Calculated properties

Calculations on the (La_Hf–Vac_O) defect complex in monoclinic hafnium oxide (charge -2, spin 1/2, on the O site with 3 Hf at a mean 2.08 Å, about C1 symmetry, nucleus: Hf with 7 O at 2.05 to 2.24 Å, 3.53 Å from the atom with the most spin) with hybrid DFT (HSE06) (remark: hardly checked against measurements for such a metal; the orbital term is left out, and may be large; the isotropic part lacks core polarization) yield a ¹⁷⁷Hf principal hyperfine coupling constant (smallest in magnitude) of 13.7 MHz, a principal component of A(¹⁷⁷Hf) with the second-largest magnitude of 14.4 MHz and a ¹⁷⁷Hf principal hyperfine coupling constant (largest in magnitude) of 15.8 MHz. Calculations on Au_Al in CuAu-ordered Ga0.5Al0.5As (space group P-4m2) (an ordered alloy) with hybrid DFT (HSE06) yield an emission FWHM at 300 K for hole capture in charge state -2 of 0.19 eV. Calculations on MoO2Br2(ads) → MoOBr2(ads) + O(ads) on Mo(110) at a Br precoverage of 3.6 nm⁻² (1.12 nm² cell) with optB88-vdW//rev-vdW-DF2 (remark: the same calculation in rev-vdW-DF2 missed its lab check on clean surfaces' barriers; the layer rearranges into a higher form than its reference, and a lower one may exist; it may split as it lands) yield an activation energy from the adsorbed reactant of 0.66 eV. With hybrid DFT (HSE06), we obtain for the (Sn_Ga–H_i) defect complex in InGaZnO4 (IGZO) (space group P2/m) (with its cations ordered, net spin 1 μB at charge +1 and 0 μB at charge 0, in a metastable form at charge +1) (remark: one charge is never the lowest (negative U); the pair isn't bound at some charges; such values missed their lab check) a lattice relaxation energy in charge state +1, starting from the relaxed structure of charge state 0 of 1.11 eV and a lattice relaxation energy in charge state 0, starting from the relaxed structure of charge state +1 of 1.61 eV.